First-principles data

- gas-phase dissociative electron attachment e⁻ + WO(OMe)2 → WO(OMe)⁻ + OCH3: B2GP-PLYP-D3(BJ)//ωB97X-D3(BJ) (remark: not checked against measurements; a ground state's spin is unsure) thermochemical threshold energy at 0 K 3.71 eV
- wurtzite AlN with Ca on 16.7% of the cation sites and Ta on 8.33% of the cation sites, stress-free, one quasi-random Al36Ca8Ta4N48 cell: DFT-LDA (remark: the same calculation in r2SCAN+rVV10 missed its lab check) optical permittivity perpendicular to c 5.21, optical permittivity along c 5.41